Calculated properties

DFT-r2SCAN run on a-InGaZnO4 (cooling rate 270 K/ps), In atom (bonded to 5 O; to 6 O without the defect; 2.54 Å from the defect) at an O vacancy holding one H (charge -1; as H on metal; the missing O was bonded to 2 In and 1 Ga; nearest metals Zn at 1.7 Å, In at 2.0 Å, In at 2.5 Å, Zn at 3.0 Å and Ga at 3.5 Å) (remark: not checked against measurements; a learned potential made the glass; it may ionize in a larger cell; metals trap two of the electrons, and in HSE06 such forms are almost never as stable as charge +1; without the cell's charged background, about 0.2 eV higher per unit of positive charge; with the core hole its sign may differ) finished: initial-state chemical shift of the In 1s binding energy from its mean in the defect-free film = -0.36 eV, In 1s binding energy shift in the initial-state approximation, relative to the same atom without the defect = -0.43 eV
DFT-r2SCAN run on amorphous In-Zn mixed oxide with a molar In-to-Zn ratio of 5:1, In atom (bonded to 6 O; to 5 O without the defect; 3.94 Å from the defect) at an O vacancy (charge +2; the missing O was bonded to 2 In and 1 Zn; nearest metals In at 1.9 Å, Zn at 2.0 Å, In at 2.2 Å, In at 3.0 Å and In at 3.2 Å) (remark: not checked against measurements; a learned potential made the glass; the structure isn't a minimum in HSE06; without the cell's charged background, about 0.2 eV higher per unit of positive charge; with the core hole its sign may differ) finished: initial-state chemical shift of the In 1s binding energy from its mean in the defect-free film = -0.16 eV, In 1s binding energy shift in the initial-state approximation, relative to the same atom without the defect = -0.14 eV
DFT-r2SCAN run on amorphous oxide with a metal composition of In:Ga:Zn = 3:1:1, In atom (bonded to 5 O; 2.71 Å from the defect) at an O vacancy (charge +2; the missing O was bonded to 3 In; nearest metals In at 2.2 Å, In at 2.2 Å, In at 2.7 Å, In at 3.4 Å and In at 3.6 Å) (remark: not checked against measurements; a learned potential made the glass; includes a lasting rearrangement of the glass; without the cell's charged background, about 0.2 eV higher per unit of positive charge; with the core hole its sign may differ) finished: initial-state chemical shift of the In 1s binding energy from its mean in the defect-free film = 0.40 eV, In 1s binding energy shift in the initial-state approximation, relative to the same atom without the defect = 0.33 eV
DFT-r2SCAN run on amorphous In-Ga-Zn oxide (In:Ga:Zn = 1:2:1), In atom (bonded to 5 O; to 6 O without the defect; 2.40 Å from the defect) at an O vacancy holding one H (charge -1; as H on metal; the missing O was bonded to 3 In and 1 Ga; nearest metals Ga at 2.3 Å, In at 2.3 Å, In at 2.4 Å, In at 2.5 Å and Zn at 3.1 Å) (remark: not checked against measurements; a learned potential made the glass; it may ionize in a larger cell; metals trap two of the electrons, and in HSE06 such forms are almost never as stable as charge +1; includes a lasting rearrangement of the glass; without the cell's charged background, about 0.2 eV higher per unit of positive charge; with the core hole its sign may differ) finished: initial-state chemical shift of the In 1s binding energy from its mean in the defect-free film = 0.28 eV, In 1s binding energy shift in the initial-state approximation, relative to the same atom without the defect = 0.03 eV
DFT-r2SCAN run on amorphous In-Ga-Zn oxide (In:Ga:Zn = 4:1:1), In atom (neighbours O at 2.04, 2.07, 2.12, 2.17 and 2.18 Å; nearest metal Zn at 2.98 Å; 2.54 Å from the defect) at interstitial H (charge +1; as a hydroxyl; nearest metals Ga at 2.5 Å, In at 2.5 Å, In at 2.5 Å, Zn at 2.7 Å and In at 3.3 Å) (remark: not checked against measurements; a learned potential made the glass; without the cell's charged background, about 0.2 eV higher per unit of positive charge; with the core hole its sign may differ) finished: initial-state chemical shift of the In 1s binding energy from its mean in the defect-free film = 0.26 eV, In 1s binding energy shift in the initial-state approximation, relative to the same atom without the defect = 0.44 eV
DFT-r2SCAN run on amorphous In-Ga mixed oxide with a molar In-to-Ga ratio of 3:1, In atom (bonded to 6 O; 3.80 Å from the defect) at an O vacancy holding two H (charge 0; as two H on metals; the missing O was bonded to 3 In; nearest metals In at 1.9 Å, In at 2.1 Å, In at 2.1 Å, In at 3.7 Å and In at 3.7 Å) (remark: not checked against measurements; a learned potential made the glass; with the core hole its sign may differ) finished: initial-state chemical shift of the In 1s binding energy from its mean in the defect-free film = -0.17 eV, In 1s binding energy shift in the initial-state approximation, relative to the same atom without the defect = -0.04 eV
DFT-r2SCAN run on amorphous In-Zn mixed oxide with a molar In-to-Zn ratio of 1:1, In atom (bonded to 6 O; 3.95 Å from the defect) at an O vacancy (charge 0; the missing O was bonded to 1 In and 3 Zn; nearest metals In at 1.5 Å, Zn at 1.7 Å, Zn at 2.4 Å, Zn at 2.4 Å and In at 3.4 Å) (remark: not checked against measurements; a learned potential made the glass; with the core hole its sign may differ) finished: initial-state chemical shift of the In 1s binding energy from its mean in the defect-free film = 0.09 eV, In 1s binding energy shift in the initial-state approximation, relative to the same atom without the defect = 0.00 eV
DFT-r2SCAN run on amorphous oxide with a metal composition of In:Ga:Zn = 10:1:1, In atom (bonded to 6 O; 3.98 Å from the defect) at interstitial H (charge -1; as H on metal; nearest metals Zn at 1.8 Å, In at 2.0 Å, In at 2.1 Å, Zn at 3.2 Å and In at 3.3 Å) (remark: not checked against measurements; a learned potential made the glass; usually not the lowest form at this charge; without the cell's charged background, about 0.2 eV higher per unit of positive charge; with the core hole its sign may differ) finished: initial-state chemical shift of the In 1s binding energy from its mean in the defect-free film = -0.12 eV, In 1s binding energy shift in the initial-state approximation, relative to the same atom without the defect = -0.03 eV